DFT results

Calculations on Y on In's site in zinc-blende InP (F-43m) (neutral) with r2SCAN yield an Y displacement from the ideal lattice site of 0.01 angstrom.